Compound, Symmetry, Case, Method, Remark, Result
(0 1 0) orthorhombic CaZrO3 surface, "Cmcm, orthorhombic", 15.5 Å film, SevenNet-l3i5 (machine-learned potential), -, surface energy 1.36 J/m²
(0 0 1) tetragonal WCr2 surface, "I4/mmm, tetragonal", 8.8 Å film, PBEsol, -, surface energy 3.82 J/m²
BaSr5O6, C2/m, -, r²SCAN-L, doubtful, hole mass (harmonic mean over directions) 1.231 m_e
Zr2Ga, P63/mmc, "(10-10) surface, 8.3 Å film", HSE06, doubtful, density of states within about 0.2 eV of the Fermi level 1.048 states/eV per atom